crystal  case  functional  remark  isotropic part of the ¹¹⁵In hyperfine tensor [MHz]  smallest-magnitude eigenvalue of the In-115 hyperfine matrix [MHz]  ¹¹⁵In A-tensor principal value (middle by absolute value) [MHz]  largest-magnitude eigenvalue of the In-115 hyperfine matrix [MHz]
amorphous InGaZnO4 of low density (5.53 g/cm³)  In atom (neighbours O at 2.05, 2.08 and 2.11 Å; H at 2.17 Å; nearest metal Zn at 2.68 Å; 1.96 Å from the defect) with the most spin in its sphere at an O vacancy holding one H (charge 0; as H on metal; the missing O was bonded to 2 In, 1 Ga and 1 Zn; nearest metals Ga at 1.8 Å, In at 2.0 Å, In at 2.5 Å, Zn at 2.6 Å and In at 3.2 Å)  LAK on r²SCAN geometries  not checked against measurements; a learned potential made the glass; the isotropic part lacks core polarization; this form is never the stable one in HSE06  4390  4281  4287  4602
non-crystalline In-Zn oxide of metal composition In:Zn = 2:1  In atom (neighbours O at 2.08, 2.14, 2.14, 2.19, 2.26 and 2.33 Å; nearest metal Zn at 3.04 Å; 3.87 Å from the defect) at an O vacancy with one H 3.1 Å away (charge 0; as H on metal; the missing O was bonded to 3 In and 1 Zn; the metals nearest to the vacant site are In at 1.8 Å, In at 2.2 Å, In at 2.2 Å, In at 3.4 Å and In at 3.5 Å)  r2SCAN  not checked against measurements; a learned potential made the glass; the structure isn't a minimum in HSE06; this method's Ga and In couplings were 30 to 70% too small in two measured radicals; the isotropic part lacks core polarization; this form is never the stable one in HSE06  -32.1  -31.7  -31.9  -32.6
In-Ga-Zn oxide (amorphous, 2:3:1 metal atomic ratio)  In atom (neighbours O at 2.09, 2.14, 2.15, 2.18, 2.41 and 2.48 Å; nearest metal Ga at 3.06 Å; 5.03 Å from the defect) at an O vacancy holding one H (charge 0; as H on metal; the missing O was bonded to 1 In, 1 Ga and 1 Zn; nearest metals Ga at 1.9 Å, Zn at 2.0 Å, In at 2.1 Å, In at 3.2 Å and In at 3.2 Å)  r2SCAN  not checked against measurements; a learned potential made the glass; it may ionize in a larger cell; this method's Ga and In couplings were 30 to 70% too small in two measured radicals; the isotropic part lacks core polarization; this form is never the stable one in HSE06  85.9  85.3  85.9  86.6
In-Ga-Zn oxide (amorphous, 10:1:1 metal atomic ratio)  In atom (neighbours O at 2.11, 2.13, 2.16 and 2.22 Å; nearest metal In at 3.13 Å; 1.75 Å from the defect) with the most spin in its sphere at an O vacancy (charge +1; the missing O was bonded to 2 In and 1 Ga; nearest metals In at 1.8 Å, In at 2.2 Å, Ga at 2.8 Å, In at 3.2 Å and In at 3.5 Å)  r2SCAN  not checked against measurements; a learned potential made the glass; it may ionize in a larger cell; this method's Ga and In couplings were 30 to 70% too small in two measured radicals; the isotropic part lacks core polarization; this form is never the stable one in HSE06  4362  4273  4279  4535